Computed values

crystal & symmetry & case & theory & calculated band gap [eV] \\
\hline
Nb7 Ta2 & C2/m & biaxial ε∥ = -2%, (100) plane & optB88-vdW & 0.0 \\
Rb1 Sb1 Sr1 & P4/nmm & constrained to the RbSrAs lattice & WC+SOC & 1.4 \\
InAl3N2As2 & P3m1 & - & optB86b-vdW & 0.0 \\
As1 Ga2 In2 P2 Sb1 & P2 & 2 GPa & HSEsol & 0.6 \\
As4 Ga7 Sb3 & R3m & - & r²SCAN+D4 & 0.0 \\
SnGeO4 & I-4m2 & at 10 GPa & PBEsol & 1.7 \\
Rb2NaInI4 & P2/m & - & WC & 2.7 \\
As1 Nb1 P2 Ta2 & Amm2 & -3% axial strain along [001] at fixed cross-section & rev-vdW-DF2 & 0.0 \\